orthorhombic GeSe, Ge-site Nd by r2SCAN+rVV10 with HSE06 band edges (remark: 4f levels left out) => transition level ε(+1/0) measured from the VBM 1.35 eV, transition level ε(+1/0) measured down from the CBM 0.01 eV
LiMg4Os2H13 in P63/mmc, Mg vacancy, site 4e at 0 0 0.15 by HSE06 hybrid DFT (remark: further charges may be stable) => transition level ε(+2/0) measured from the VBM 1.50 eV, transition level ε(+2/0) measured down from the CBM 3.09 eV, transition level ε(0/-2) measured from the VBM 2.63 eV, transition level ε(0/-2) measured down from the CBM 1.96 eV
Zn2Sn2As3P in C2, Fe_Sn by r2SCAN+rVV10 with HSE06 band edges => transition level ε(0/-1) measured from the VBM 0.15 eV, transition level ε(0/-1) measured down from the CBM 0.81 eV
BaLa2ZnS5 in I4/mcm, N_S, crystallographic site 16l, atomic coordinates 0.15, 0.65, 0.36 by HSE06 hybrid DFT => transition level ε(+2/+1) measured from the VBM 0.58 eV, transition level ε(+2/+1) measured down from the CBM 1.75 eV, transition level ε(+1/-1) measured from the VBM 0.91 eV, transition level ε(+1/-1) measured down from the CBM 1.42 eV
KNaS in Pnma, Na_i by r2SCAN with HSE06 band edges => transition level ε(+1/0) measured from the VBM 3.54 eV, transition level ε(+1/0) measured down from the CBM 0.07 eV
Ag2HgSiS4 in I-42m, S vacancy by DD-RSH-CAM => transition level ε(+2/0) measured from the VBM 0.99 eV, transition level ε(+2/0) measured down from the CBM 0.93 eV
ZrO2 in Pca21, P_i by r2SCAN with HSE06 band edges => transition level ε(+5/+3) measured from the VBM 2.57 eV, transition level ε(+5/+3) measured down from the CBM 2.92 eV, transition level ε(+3/+1) measured from the VBM 3.29 eV, transition level ε(+3/+1) measured down from the CBM 2.20 eV, transition level ε(+1/-1) measured from the VBM 3.80 eV, transition level ε(+1/-1) measured down from the CBM 1.70 eV
SrCuInS3 in P21/m, In_Cu by DD-RSH-CAM => transition level ε(+2/0) measured from the VBM 1.65 eV, transition level ε(+2/0) measured down from the CBM 0.68 eV, transition level ε(0/-2) measured from the VBM 2.22 eV, transition level ε(0/-2) measured down from the CBM 0.11 eV
Ag2CdSiSe4 in I-42m, interstitial H by HSE06 hybrid DFT => transition level ε(+1/-1) measured from the VBM 1.14 eV, transition level ε(+1/-1) measured down from the CBM 0.26 eV
monoclinic HfO2 in P21/c, Si_Hf by DD-RSH-CAM => transition level ε(0/-1) measured from the VBM 5.09 eV, transition level ε(0/-1) measured down from the CBM 1.77 eV, transition level ε(-1/-2) measured from the VBM 5.64 eV, transition level ε(-1/-2) measured down from the CBM 1.23 eV
LaSeF in P63/mmc, v_La by HSE06 hybrid DFT => transition level ε(+2/+1) measured from the VBM 0.05 eV, transition level ε(+2/+1) measured down from the CBM 2.58 eV, transition level ε(+1/-3) measured from the VBM 1.13 eV, transition level ε(+1/-3) measured down from the CBM 1.49 eV
Zn2TeS in Cm, S_Zn, 2a site at (0.23, 0, 0.75) by r2SCAN with HSE06 band edges => transition level ε(+1/0) measured from the VBM 0.22 eV, transition level ε(+1/0) measured down from the CBM 1.88 eV, transition level ε(0/-1) measured from the VBM 1.12 eV, transition level ε(0/-1) measured down from the CBM 0.98 eV, transition level ε(-1/-2) measured from the VBM 1.14 eV, transition level ε(-1/-2) measured down from the CBM 0.97 eV